| Formula | Case | Theory | Remark | Result |
|---|---|---|---|---|
| the reaction CHOH* → CH* + OH* on Co/Si-terminated CoSi(100) | - | RPBE//rev-vdW-DF2 | - | reaction barrier measured from the adsorbed reactant 0.88 eV |
| Ni(CH2CHCH2)Cp adsorbed on Si-terminated NiSi2(111) | - | rev-vdW-DF2 | - | closest Ni(ads)–Si(surf) contact 2.30 Å; closest C(ads)–Si(surf) contact 1.91 Å; d_max(Ni-C) within the adsorbate 2.22 Å; maximum C-C bond length within the adsorbate 1.51 Å |
| gaseous Rh(iPr-amd)(CO)2 | name: dicarbonyl(N,N'-diisopropylacetamidinato)rhodium | ωB97M-V//ωB97X-D3(BJ) | - | Rh 4d weight in the excess-electron MO of the relaxed anion 31 %; C 2p weight in the excess-electron MO of the relaxed anion 30 %; O 2p weight in the excess-electron MO of the relaxed anion 11 %; C 2s weight in the excess-electron MO of the relaxed anion 10 %; N 2p weight in the excess-electron MO of the relaxed anion 6 %; portion of the geometry-optimised anion's extra-electron orbital falling outside the shells occupied in the free atoms 9 % |
| bond scission of adsorbed SiFCH₃ that gives CH₃* and SiF* on Si-terminated C54-type TiSi₂(111) | - | RPBE//rev-vdW-DF2 | the surface itself rearranges | reaction barrier measured from the adsorbed reactant 1.38 eV |